Computed values

[PET-OMat-S (machine-learned potential)] orthorhombic Ta2VMn3Sn2 (Amm2, #38): formation energy = 0.07 eV per atom
[DFT-r2SCAN] rhombohedral Hf4C3N (R-3m, #166), substitutional S on the C site (site 2 of 2), 1 out of 12: lattice constant a = 3.282 Å, lattice constant c = 32.14 Å, mean distance from the doped site to its 6 nearest neighbours = 2.451 Å, change in volume per atom = 2.120 %